{"compound": "cubic platinum aluminum germanide (PtAlGe)", "space_group": "F-43m", "method": "r2SCAN", "density [g/cm³]": 9.403, "mean distance to the nearest neighbour [Å]": 2.566, "lattice constant a [Å]": 5.927, "mean distance from the Ge site to its 4 nearest neighbours [Å]": 2.566}
{"compound": "orthorhombic ordered K0.75Rb0.25Br", "space_group": "Cmmm", "method": "SCAN+rVV10", "remark": "doubtful: it includes the strain energy of another functional's geometry", "energy of formation [eV/atom]": -2.11}
{"compound": "tetragonal Mg-Pd-Zn compound MgPdZn2", "space_group": "I4/mmm", "method": "HSE06", "calculated band gap [eV]": 0.00}
{"compound": "monoclinic ordered Ga0.25Sc0.5Al0.25N", "space_group": "Cm", "method": "rVV10", "mean electron mass [m_e]": 0.42}